Simulation summary

a Ga dangling bond (backed by three N) near the interface of SiO2 on the polar faces of Al0.25Ga0.75N, 0.6 Å into the Al0.25Ga0.75N from interface 1, the metal face, (0001), of Al0.25Ga0.75N against SiO2, total charge +1, reaction: Ga-H + H on an anion → bare Ga + H2 | hybrid DFT (HSE06) (remark: one path at one site in one model; not checked against measurements) | saddle-point energy referenced to the lone neutral dangling bond, a free H2 molecule and a hole at the Al0.25Ga0.75N VBM -2.74 eV | E_final − [E(isolated DB⁰) + E(H2, gas) + E(h⁺ at Al0.25Ga0.75N VBM)] -2.97 eV
an N dangling bond (backed by two Ga and one Al) near the interface of Al2O3 on Al0.25Ga0.75N(0001), 1.1 Å into the Al0.25Ga0.75N from interface 2, the N face, (000-1), of Al0.25Ga0.75N against Al2O3, total charge +1, reaction: among the atoms of N-H + H on an anion, a step that breaks N-H and O-H and forms N-H and O-H | HISS (remark: one path at one site in one model; a more direct path may be much lower; more than one step, with one saddle converged; not checked against measurements) | saddle-point energy referenced to the lone neutral dangling bond, a free H2 molecule and a hole at the Al0.25Ga0.75N VBM -3.28 eV